Simulation summary

HSE06 on r²SCAN+rVV10 geometries run on ferroelectric HfO2 (space group Pca2_1) doped with lanthanum at 12.5% of the cation sites in clusters of neighboring atoms and compensated by vacancies at 3.12% of the oxygen sites, Hf28La4O62 cell at zero stress, coherent polarization reversal via the tetragonal structure (remark: the polar phase is strongly distorted) finished: calculated band gap (at the transition state) = 5.8 eV